{"formula": "BSr2", "sg": "P6_3/mmc", "xc": "r2SCAN meta-GGA", "volumetric mass density [g/cm³]": 2.68, "energy of cohesion [eV atom⁻¹]": 3.29, "total density of states (TDOS) at EF [per eV per atom]": 0.80}
{"formula": "CoRh2", "sg": "P4_2/mnm", "xc": "r2SCAN meta-GGA", "volumetric mass density [g/cm³]": 11.03, "decomposition energy ΔEd (compound minus competing phases) [meV per atom]": 142, "energy of cohesion [eV atom⁻¹]": 5.08, "total density of states (TDOS) at EF [per eV per atom]": 1.10}
{"formula": "Ti4Mn6AlGe", "sg": "P-3m1", "xc": "r2SCAN meta-GGA", "volumetric mass density [g/cm³]": 5.99, "energy of cohesion [eV atom⁻¹]": 4.05, "total density of states (TDOS) at EF [per eV per atom]": 0.848}
{"formula": "V2MoSe6", "sg": "P-31m", "xc": "r2SCAN+rVV10", "volumetric mass density [g/cm³]": 6.05, "decomposition energy ΔEd (compound minus competing phases) [meV per atom]": 100, "energy of cohesion [eV atom⁻¹]": 4.29, "total density of states (TDOS) at EF [per eV per atom]": 0.40}
{"formula": "F2FeNaO", "sg": "P6_3/mmc", "xc": "r2SCAN+U", "volumetric mass density [g/cm³]": 3.64}
{"formula": "Ni2Y", "sg": "Cmcm", "xc": "r2SCAN meta-GGA", "volumetric mass density [g/cm³]": 7.17, "decomposition energy ΔEd (compound minus competing phases) [meV per atom]": 40, "energy of cohesion [eV atom⁻¹]": 4.81, "total density of states (TDOS) at EF [per eV per atom]": 0.58}
{"formula": "Al3Cu4FeO8", "sg": "P2/m", "xc": "r2SCAN+U", "volumetric mass density [g/cm³]": 5.23, "decomposition energy ΔEd (compound minus competing phases) [meV per atom]": 10}
{"formula": "BrCl3Re", "sg": "Pbca", "xc": "r2SCAN+rVV10", "volumetric mass density [g/cm³]": 4.84, "decomposition energy ΔEd (compound minus competing phases) [meV per atom]": 13}